Formula & Space group & Functional & Result & measured \\
\hline
SnGa$_2$ZnP$_4$ & Pmn2$_1$, No. 31 & HSE06 & calculated E$_g$ (direct) 1.88 eV; calculated E$_{gap}$ with SO coupling 1.78 eV & - \\
WCaO$_4$ & I4$_1$/a, No. 88 & HSE06 & calculated E$_g$ (direct) 5.83 eV; calculated E$_{gap}$ with SO coupling 5.79 eV; mass density 6.05 g/cm3; decomposition energy ΔE$_d$ (compound minus competing phases) -115 meV/atom & density 6.1 g/cm³ (scheelite, single crystal) \\
Mg$_2$Cu$_3$SbO$_6$ & R-3c, No. 167 & HSE06 & calculated E$_g$ (direct) 2.50 eV & - \\
V$_2$CaO$_6$ & I4mm, No. 107 & HSE06 & calculated E$_g$ (direct) 1.25 eV; mass density 3.38 g/cm3; decomposition energy ΔE$_d$ (compound minus competing phases) 153 meV/atom & - \\
Al$_4$La$_2$Sr$_6$O$_{15}$ & C2, No. 5 & HSE06 & calculated E$_g$ (direct) 5.56 eV; mass density 4.62 g/cm3; decomposition energy ΔE$_d$ (compound minus competing phases) 39 meV/atom & - \\
BaCaTaN3 & P21 & HSE06 & calculated E$_g$ (direct) 3.57 eV & - \\
Ba3Sc2IrO9 & P-3m1 & HSE06 & calculated E$_g$ (direct) 1.92 eV & - \\
Mn$_7$Sr$_8$O$_{22}$ & Cmce, No. 64 & r2SCAN+U & calculated E$_g$ (direct) 2.56 eV & - \\
Mn$_2$SrO$_3$ & Cmc2$_1$, No. 36 & r2SCAN+U & calculated E$_g$ (direct) 1.87 eV & - \\
Eu2AgInAs2H2 & P-4m2 & HSE06 & calculated E$_g$ (direct) 0.65 eV & - \\
CuSbTe2 & P3m1 & HSE06 & calculated E$_g$ (direct) 0.86 eV & - \\
SnSc$_2$Te$_4$ & Pnma, No. 62 & HSE06 & calculated E$_g$ (direct) 1.33 eV; calculated E$_{gap}$ with SO coupling 0.93 eV; mass density 5.61 g/cm3; decomposition energy ΔE$_d$ (compound minus competing phases) 35 meV/atom & - \\
AlAgP$_2$S$_6$ & P-31c, No. 163 & HSE06+D3 & calculated E$_g$ (direct) 3.23 eV; mass density 3.30 g/cm3; decomposition energy ΔE$_d$ (compound minus competing phases) 6 meV/atom & - \\
Ga$_4$BaO$_7$ & C2/c, No. 15 & HSE06 & calculated E$_g$ (direct) 4.25 eV & - \\
W$_6$CaO$_{12}$ & R-3, No. 148 & HSE06 & calculated E$_g$ (direct) 2.23 eV & - \\
tetragonal TlInSe2 & I4/mcm & r2SCAN+rVV10 & calculated E$_g$ (direct) 0.92 eV & smallest direct gap 1.36 eV (TlSe type, single crystal, forbidden direct transition fit, optical absorption) \\